Computed values

spin-polarised G₀W₀@r2SCAN+U (with r2SCAN+U's spin-orbit coupling added) predicts that Ni4CoGeO8 (F-43m) (start: r²SCAN+U) has a separation between the conduction band edge and the lowest unoccupied d state (G0W0+SOC, r2SCAN+U starting point) of 0.00 eV. spin-polarised G₀W₀@r2SCAN+U (with r2SCAN+U's spin-orbit coupling added) predicts that Cr3Mo2O12 (Cm) (start: r²SCAN+U) has a separation between the conduction band edge and the lowest unoccupied d state (G0W0+SOC, r2SCAN+U starting point) of 0.00 eV.